BaCa2Ru2O7 (space group P42/mnm), (001) surface by r²SCAN+rVV10 → work function 3.10 eV
V3F14 (space group I4/m) by r²SCAN+rVV10 → density ρ 2.92 g/cm³, energy above the lowest-energy combination of other phases 60 meV per atom, atomization energy per atom 4.54 eV per atom
manganese aluminum (space group P-1) by r²SCAN, from the elastic constants → polycrystalline longitudinal sound velocity 6.39 km s⁻¹, transverse elastic wave velocity vt of the polycrystalline material 3.99 km s⁻¹, Debye temperature θD calculated from elastic constants 534 K
Pd4CoB (space group I4/m) by r²SCAN (remark: the magnetic order is undecided) → max. atomic moment 1.78 μB, saturation magnetization 0.28 T, Fermi-level spin polarization magnitude 21 %
YPd2Cu6Au4 (space group Immm), (001) surface by RPBE (remark: on the YPd2Au2 side of (001), nearest to Pd and Y) → dissociative adsorption barrier of gas-phase CO2 (RPBE) 0.81 eV, dissociation barrier of adsorbed CO2 (RPBE) 1.49 eV, ETS for CO2 dissociation in RPBE 0.81 eV, E_ads(dissociated CO2, adjacent fragments, RPBE) 0.37 eV
Pd2Ca2Ge (space group Cmce) by r²SCAN+rVV10 → rigidity modulus 32 GPa, Young's modulus 84 GPa
Hf4U3P8 (space group R-3m) by r²SCAN → rigidity modulus 66 GPa, Young's modulus 162 GPa
Nb3V5O20 (space group P4) by HSE → calculated Eg^dir 2.90 eV
ZnNa2GeS4 (space group Pc) by r²SCAN → density ρ 2.81 g/cm³, energy above the lowest-energy combination of other phases 20 meV per atom, atomization energy per atom 3.39 eV per atom
Th3Y4KAs6Te2 (space group R-3m) by GGA-PBEsol → rigidity modulus 38 GPa, Young's modulus 95 GPa
Au4W2Ta3 (space group I4/mmm) by r²SCAN → magnetization M 0.00 μB per atom
InAs3O9 (space group P63/m) by r²SCAN → formation enthalpy -1.35 eV per atom
CdAgPt2 (space group R-3m) by r²SCAN+rVV10 → mean atomic volume 16.3 Å³ per atom
Sn7Ge3O20 (space group P2/c) by r²SCAN → mean atomic volume 11.0 Å³ per atom
Mn3Co2Si3 (space group P63/mcm) by r²SCAN → mean atomic volume 11.9 Å³ per atom
titanium diphosphide (110) surface (space group I4/mcm) by r²SCAN → γ_surf 1.22 J/m2
Al2Zr3Si (space group Pnma) by r²SCAN → average formation energy E_f for a vacancy set 2.68 eV
Sc4K3Te8 (space group P63/mmc) by r²SCAN+rVV10 → magnetization M 0.00 μB per atom
BaLi2O2 (space group P4/mbm) by HSE → magnetization M 0.00 μB per atom
HfCs2Se3 (space group Cmcm) by r²SCAN+rVV10 → magnetization M 0.00 μB per atom
Ir2VN (space group R3m) by r²SCAN → formation enthalpy -0.61 eV per atom
manganese molybdate (011) surface (space group Cmcm) by r²SCAN → γ_surf 0.40 J/m2
Li2HgSnSe4 (space group Pmn21) by r²SCAN+rVV10 → magnetization M 0.00 μB per atom
BaCaCuGaO3S (space group P4/nmm) by HSE06+D3 → magnetization M 0.00 μB per atom
Ag4Pt5B (space group P31m) by r²SCAN → formation enthalpy -0.12 eV per atom
NaLi3TiTeSe3 (space group P212121) by HSE → calculated Eg^dir 2.71 eV, calculated energy gap including spin-orbit interaction 2.60 eV
Al2MgCaSi2N6 (110) surface (space group Pc) by r²SCAN (remark: may be polar) → γ_surf 1.98 J/m2
ZnCu2Pd (space group P4/mmm) by r²SCAN → K0 160 GPa
Nb2Mo4C5 (space group C2/m) by r²SCAN → magnetization M 0.00 μB per atom
SnPd2Ge (space group P21/m) by r²SCAN → rigidity modulus 40 GPa, Young's modulus 107 GPa
Zn2Cu21Pt12La (space group R-3) by r²SCAN → mean atomic volume 13.5 Å³ per atom
CuSrN (space group Pnma) by r²SCAN → rigidity modulus 37 GPa, Young's modulus 95 GPa